compound; space group; system; functional; remark; formation energy [eV per atom]; measured
RuNiAl2; P4/mmm, #123; -; WC; doubtful: it includes the strain energy of another functional's geometry; -0.7; -
WGeSi; I4mm, #107; -; r2SCAN; doubtful: it includes the strain energy of another functional's geometry; -0.1; -
BaSr2Zr2Nb2O12; R3m; -; PBEsol; -; -3.2; -
WSSe; R3m; -; LDA; -; -0.8; -
Hf4PtCd; C2/m; -; PET-MAD-S 1.6 (machine-learned potential); -; -0.4; -
CuCdSn2O6; R3, #146; -; r2SCAN+rVV10; doubtful: it includes the strain energy of another functional's geometry; -1.5; -
CuCrS2; R3m; -; PBEsol; -; -0.5; -
Co2GeSi; P21; -; PBEsol; -; -0.5; -
CsKAg2TiTe4; Pma2; -; SCAN; doubtful: it includes the strain energy of another functional's geometry; -0.8; -
MgCo6Si4Ge2; P3m1, #156; -; LDA; doubtful: it includes the strain energy of another functional's geometry; -0.4; -
Ag2Cu3Al5; C2/m, #12; -; PET-OMat-S (machine-learned potential); -; -0.1; -
wurtzite cadmium telluride; P63mc, #186; -; BLYP; doubtful: it includes the strain energy of another functional's geometry; -0.5; CdTe (zincblende, F-43m): formation enthalpy -100 kJ/mol
WTe2 (tungsten ditelluride); Pmn21, #31; -; rVV10; doubtful: it includes the strain energy of another functional's geometry; 0.0; formation enthalpy -38 kJ/mol (single crystal, 298.15 K, fluorine combustion calorimetry)
Bi2SSeTe; R3m, #160; -; revPBE+D3(BJ); doubtful: it includes the strain energy of another functional's geometry; -0.4; -
LaNbO4; I41/a; -; optB88-vdW; doubtful: it includes the strain energy of another functional's geometry; -3.5; -
In5GaSe6; -; two-dimensional structure; r2SCAN; doubtful: it includes the strain energy of another functional's geometry; -0.7; -
Ga2YInAl2N6; Cm, #8; -; MACE-MPA-0 (machine-learned potential); -; -0.6; -
Lu2AlGaB8; Amm2, #38; -; LDA; doubtful: it includes the strain energy of another functional's geometry; -0.4; -
In3GaTe2Se2; Cm, #8; -; PET-OMat-S+D3(BJ) (machine-learned potential); -; -0.4; -
ZrTi3Ge4Si4; C222, #21; -; PET-OMat-S (machine-learned potential); -; -0.5; -
HfZrSn2S8; Pm, #6; -; SevenNet-0+D3(BJ) (machine-learned potential); -; -1.1; -
Ga2CO; R3m, #160; -; r2SCAN; -; -0.6; -
HfTi7Si8; Pm, #6; -; PBE; doubtful: it includes the strain energy of another functional's geometry; -0.8; -
Tl6NbAsSe8; P-43m, #215; -; PET-OMat-S (machine-learned potential); -; -0.4; -